Sc7BCl12 [R3, #146] by r2SCAN => rigidity modulus 25 GPa, Young's modulus 59 GPa
ScSbS3 [P2_1/m, #11] by r2SCAN+rVV10 => rigidity modulus 19 GPa, Young's modulus 49 GPa
TaLaSi3 [P6_3/mmc, #194] by r2SCAN => rigidity modulus 83 GPa, Young's modulus 204 GPa
Hf4CN [P-3m1, #164] by r2SCAN => rigidity modulus 69 GPa, Young's modulus 181 GPa